DFT results

Formula & Symmetry & Case & Functional & Remark & Result & observed \\
\hline
Ge1 S4 Sb2 & - & freestanding sheet, keeping the GeSb$_{2}$Se$_{4}$ lattice & MS2 & doubtful & electronic DOS in a window of about ±0.2 eV centered on the Fermi energy 0.128 states/eV per atom & - \\
Ga2 In2 Mn2 O9 & Pbam & - & PBE+U & - & unit-cell parameter a 7.708 Å; unit-cell parameter b 7.898 Å; c-axis lattice parameter 5.979 Å & - \\
Li2 O6 Ta1 V1 & R3 & uniaxially strained by +1% along [0001] & MACE-MPA-0 (machine-learned potential) & - & total energy per atom referenced to zero strain 0.571 meV atom⁻¹; uniaxial stress σ (positive in tension) 1.756 GPa & - \\
Fe2Co3Ni3 & P4mm & - & PBEsol & - & net magnetization 1.46 μB per atom & - \\
Ni1 O1 & P4$_{2}$/mmc & uniaxially strained by -2% along [100] & PBEsol & - & c-axis lattice parameter 4.992 Å; density 6.530 g/cm3; average nearest-neighbor distance ⟨d$_{NN}$⟩ 1.857 Å; minimum first-shell coordination distance d$_{min}$ of Ni 1.854 Å; longest Ni–neighbour distance in the first coordination sphere 1.867 Å; mean transverse normal strain 0.489 % & unstrained Ni1 O1 (NaCl type, Fm-3m): density = 6.8 g/cm³ (pycnometry) \\
Ge3Si & P-4m2 & -1% biaxial strain in the (100) plane & PBEsol & - & total energy per atom referenced to zero strain 2.444 meV atom⁻¹; ⟨σ$_{∥}$⟩ (tension positive) -1.759 GPa & - \\
Al5 As2 Ga1 N4 & P3m1 & (0001) plane strained biaxially by +3% & PBE & - & electronic DOS in a window of about ±0.4 eV centered on the Fermi energy 0.090 states/eV per atom; total energy per atom referenced to zero strain 16.20 meV atom⁻¹; ⟨σ$_{∥}$⟩ (tension positive) 5.713 GPa & - \\
Ga2 Ge1 Mn2 & P$\bar{4}$c2 & - & PBE & - & unit-cell parameter a 5.877 Å; c-axis lattice parameter 8.753 Å & - \\